According to GFN1-xTB (tight binding), TaW3Se8 (P-6m2) (-1.6% (0001) biaxial strain) has a density of electronic states g(E) within roughly 0.4 eV on either side of the Fermi level of 0.367 states/eV per atom, a strain energy of 5.991 meV per atom and an average in-plane stress (tensile positive) of -3.054 GPa.
According to DFT (LDA), CrPd2 (Fmmm) has a density of electronic states g(E) within roughly 0.4 eV on either side of the Fermi level of 0.911 states/eV per atom and a maximum spin magnetic moment on a single atom of 2.159 μ_B.